Mn2RuSi [Pmmm] / PBEsol+DMFT / maximum dynamically screened moment of a d shell in the paramagnetic state 2.711 μ_B / max. instantaneous d moment 3.063 μ_B
rhombohedral TiTa$_4$ [R$\bar{3}$m] / PBEsol+DMFT / maximum dynamically screened moment of a d shell in the paramagnetic state 0.216 μ_B / max. instantaneous d moment 1.616 μ_B / m*/m$_{band}$ 1.058
SbVO4 [I41/amd] / PBEsol+DMFT / maximum dynamically screened moment of a d shell in the paramagnetic state 0.000 μ_B / max. instantaneous d moment 1.490 μ_B
trigonal Mg$_3$Cu$_3$S$_4$Te$_2$ [P3m1], at 2 GPa / PBEsol+DMFT / maximum dynamically screened moment of a d shell in the paramagnetic state 0.034 μ_B / max. instantaneous d moment 0.436 μ_B / m*/m$_{band}$ 1.013